{"formula": "pristine Rh(111)", "case": "band of the C-H stretch of CH3 bonded to two Rh (the lower in wavenumber of 2 such; one mode per cell) at the reacting site before the step Me* + H* → CH4 (earlier: CH4 dissociates at a bond to H), 1.0 nm² cell", "xc": "r2SCAN+rVV10", "remark": "not checked against measurements", "infrared intensity (per cell, field normal to the surface) [km/mol]": 1.7}
{"formula": "reaction Hf(CpH)(NH2)Cl2* → Hf(CpH)Cl2* + NH2* on Hf/N-terminated HfN(100)", "xc": "harmonic transition-state theory on r2SCAN+rVV10//rev-vdW-DF2", "remark": "the same calculation in rev-vdW-DF2 missed its lab check on barriers", "log10 of the forward rate constant in s⁻¹ (200 °C)": 4.6, "log10 of the forward rate constant in s⁻¹ (300 °C)": 6.1, "log10 of the forward rate constant in s⁻¹ (400 °C)": 7.2, "log10 of the backward rate constant in s⁻¹ (300 °C, per site at unit coverages)": 9.6}
{"formula": "O vacancy with added S near the amorphous Al2O3/amorphous InGaZnO4 interface", "case": "2.4 Å into the amorphous InGaZnO4 from interface 1", "xc": "HSE06", "remark": "one site in one model; a nearby site is lower; a lower state of another sort isn't counted; a lower structure may be missing; the passivant doesn't stay bonded at the defect; includes a wider rearrangement of the stack; an unsure charge correction; not checked against measurements", "binding energy (positive if bound) relative to a free S atom (Fermi level at the VBM of amorphous InGaZnO4) [eV]": 11.06, "binding energy (positive if bound) relative to a free S atom (Fermi level at mid-gap of amorphous InGaZnO4) [eV]": 5.82}
{"formula": "alpha-Al2O3", "case": "interstitial Ag atom (Ag(i)), net spin 1 μB at charge 0 and 0 μB at charge -1, in a metastable form at charge 0", "xc": "r2SCAN", "remark": "one charge is never the lowest (negative U); this method missed its lab check", "transition level above valence band (0/-1) [eV]": 5.51, "transition level below conduction band (0/-1) [eV]": 1.64}
{"formula": "(110)-oriented Si slab with one Si-H bond per top atom, to which 0.8 HF per nm² is then added", "case": "recoil ejection of F from the surface, kick along the outward normal to the F atom, which has 1 F-Si bond to the surface and is outermost, 1.25 nm² cell at 0 K", "xc": "r2SCAN molecular dynamics", "remark": "not checked against measurements", "outward kinetic energy left to the F once it has escaped (estimated after a recoil of 7.243 eV) [eV]": 0.25, "outward kinetic energy left to the F once it has escaped (estimated after a recoil of 8.804 eV) [eV]": 2.05}
{"formula": "monoclinic Ga2O3", "case": "Li–Ti complex (Li(Ga)–Ti(Ga)), charge 0, spin 1/2, on the Ga site with 4 O at a mean 1.84 Å and the Ga site with 6 O at a mean 2.00 Å, about C1 symmetry, nucleus: O with 2 Ga at 1.89 to 2.01 Å and 1 Li at 1.95 Å, with the most spin", "xc": "r2SCAN on HSE06 geometries", "remark": "in a test radical the isotropic part was over 25% off the all-electron value", "isotropic ¹⁷O hyperfine coupling a [MHz]": -102, "axial ¹⁷O hyperfine coupling b (A∥ = a + 2b) [MHz]": -116}
{"formula": "beta-SiC", "case": "W incorporated on the Si sublattice (W(Si)), net spin 0 μB at charge +2 and 1 μB at charge +1", "xc": "r2SCAN + one-dimensional multiphonon theory with HSE06 coupling", "remark": "from an extrapolated curve; other routes probably dominate; such values missed their lab check badly, and real capture can be far faster", "direct multiphonon capture cross-section at 300 K (electron capture at charge +2) [cm²]": 1.1e-20}
{"formula": "gaseous SnCl3(NMe2)", "case": "name: trichloro(dimethylamido)tin", "xc": "binary-encounter-Bethe (BEB) theory on Hartree-Fock orbitals with an ωB97M-V threshold", "remark": "this method missed its lab check", "peak total electron-impact ionization cross section [Å²]": 19.4}
{"formula": "monoclinic ZrO2", "sg": "P21/c", "case": "Sc on Zr's site, net spin 1 μB at charge 0 and 0 μB at charge -1", "xc": "DD-r2SCAN", "remark": "the same atoms are lower as another defect; such values missed their lab check", "effective phonon energy (charge 0, along the 0/-1 configuration coordinate) [meV]": 36, "relaxation energy (charge -1, from the geometry of charge 0) [eV]": 1.36, "Huang Rhys factor (charge -1, from the geometry of charge 0)": 31, "effective phonon energy (charge -1, along the 0/-1 configuration coordinate) [meV]": 40, "emission width at 0 K (electron capture at charge 0) [eV]": 0.60}
{"formula": "Ag impurity in a Σ7 [-111](321) symmetric tilt boundary of FCC Ir", "case": "substituting for Ir, 3.62 solute atoms per nm²", "xc": "LAK + Landauer transport", "remark": "the same calculation in r2SCAN missed its lab check on pure metals' clean boundaries; the solute changed the boundary's structure; the functionals differ widely on the added resistance; may not be converged", "specific resistance added to the clean boundary's [fΩ m²]": -0.119, "specific resistance [fΩ m²]": 0.698, "mean electron reflection probability [%]": 57.9, "Landauer conductance per area [×10¹⁵ S/m²]": 0.8302}
{"formula": "Nb", "sg": "Im-3m", "case": "La diffusing by the vacancy mechanism, on Nb's site, paired with a vacancy of Nb", "xc": "r2SCAN", "Bader charge of La (at the transition state) [e]": 0.34, "magnetic moment of La (at the transition state) [μB]": 0, "relaxation volume (at the transition state) [Å³]": 2.2, "shortest La-Nb distance (at the transition state) [Å]": 2.88}
{"formula": "α-cristobalite SiO2(101) surface with 2.4 trimethylsiloxy groups/nm² and 2.4 OH/nm²", "case": "etch step (*O)Si(CH3)3 + HF(g) + NH3(g) → *OH + NH3(g) + SiF(CH3)3(g) (HF breaking the last Si-O back bond, with NH3 as the proton's relay), 1.63 nm² cell", "xc": "ωB97M-V//r2SCAN+rVV10", "remark": "r2SCAN+rVV10 missed its lab check on barriers", "activation barrier (from the adsorbed state) [eV]": 1.04, "transition-state energy (relative to the separated reactants) [eV]": -0.31, "reverse barrier (from the adsorbed products) [eV]": 1.01, "overall barrier (largest rise from any state to a later one, desorption included) [eV]": 1.06}